vdW-DF-C09 gives the lanthanum nickel nitride La₃Ni₂N₆ in I4/mmm, #139 (at 1.5 GPa) (remark: doubtful: the average over energy may be far from the value at the Fermi level itself, and can even change the other way) a density of states within about 0.4 eV of the Fermi level of 0.673 states/eV per atom.

AM05 predicts that μ-Nb₆Co₇ in R3̄m, #166 has a net moment of 0.2 μB per atom.

LDA predicts that the sodium silver gold sulfide Na₂AgAuS₂ in P6̄m2, #187 has an energy of formation of -0.6 eV per atom.

GGA-PBEsol predicts that the zirconium boride Zr₃B₄ in Immm, #71 has an energy of formation of -0.9 eV per atom.

rev-vdW-DF2 gives SnSiTe3 in P-31m (+1.5% biaxial strain in the (0001) plane) a volume of 32 Å³ per atom.

MACE-MPA-0 (machine-learned potential) predicts that the barium strontium gold oxide Ba₃SrAu₂O in Cmme, #67 has a bulk modulus of 32 GPa.

M06-HF gives the lead cadmium fluoride PbCdF₄ in P4/mmm, #123 a theoretical smallest direct gap of 12.38 eV.

LDA predicts that Nb₃MoRu₂ intermetallic in P4/mmm, #123 (+2% biaxial strain in the (001) plane, other dimensions held) has a density of states within about 0.2 eV of the Fermi level of 0.836 states/eV per atom.